DFT results

We ran ωB97M-V//r2SCAN+rVV10 on the reaction O-H* + Hf(NMe2)4 → O-Hf(NMe2)3* + HNMe2 (Hf(NMe2)4 = tetrakis(dimethylamido)hafnium) at a full inhibitor layer of (dimethylamino)trimethylsilane (bound by SiMe3(NMe2) + H* → SiC3H9* + C2H7N; 2.0 per nm²) on β-phase Si3N4(0001) covered by 6.0 OH and 6.0 NH per nm² (1.50 nm² cell) (remark: not checked against measurements; the slab has a lower form) and found that its adsorbed-product state energy with respect to the isolated reactants is -0.24 eV and its overall reaction energy, separated reactants to separated products is -0.26 eV.
When the reaction HfCl4 → HfCl3* + Cl* at a full inhibitor layer of acetic acid (bound by AcOH + OH* → C2H3O2* + H2O; 6.7 per nm²), less one molecule per cell, on amorphous HfO2 with 6.7 OH per 100 Å² of surface (1.19 nm² cell) is calculated with rev-vdW-DF2//r2SCAN+rVV10 (remark: not checked against measurements; one patch of a glass that a learned potential made), the adsorbed-product state energy with respect to the isolated reactants is -0.23 eV.